First-principles data

crystal	space group	method	interband ε2 averaged over 800–2500 nm
Sc4TiCo5	P4/mmm	r2SCAN meta-GGA	18
Pd3Au2Bi	P-3m1	r2SCAN meta-GGA	32